First-principles data

compound; space group; system; theory; remark; interatomic distance from Zr to each of its 3 nearest Ge among the neighbours of Zr and of its original site [angstrom]; Zr–Ge stretching force constant for the 3 nearest Ge atoms among the neighbors of Zr and of its initial site [eV/Å²]; Zr–Ge distance (4th nearest Ge among the neighbors of Zr and of its original site) [angstrom]; Zr–Ge stretching force constant for the 4th nearest Ge among the neighbors of Zr and of its initial site [eV/Å²]; d(Zr–Ge) for the 5th–7th nearest Ge atoms among those neighbouring Zr or its original site [angstrom]; longitudinal spring constant between zirconium and its 5th through 7th nearest germanium atoms among the neighbors of its relaxed and initial positions [eV/Å²]
diamond-cubic Ge; Fd-3m; Zr on Ge's site, neutral, Zr relaxed off the site; HSE06; from a small supercell, whose images affect the defect strongly; 2.57; 9.9; 2.92; 2.7; 3.25; 0.7